Computed values

When CdHgMg4S2Te3Se [Cm] (1:1 superlattice) is calculated with PET-OMAD-S (machine-learned potential), the volume per atom is 28.7 A^3/atom.
When Zr3Ta3Ir2 [R32] is calculated with MACE-MPA-0 (machine-learned potential), the volume per atom is 18.5 A^3/atom.
We ran r²SCAN on Co2Ni2In2BiSb [Pm] (2:2 superlattice) and found that its volume per atom is 17.4 A^3/atom.
We ran HISS on Nb3Ta2Mo2 [R-3m] and found that its volume per atom is 17.1 A^3/atom.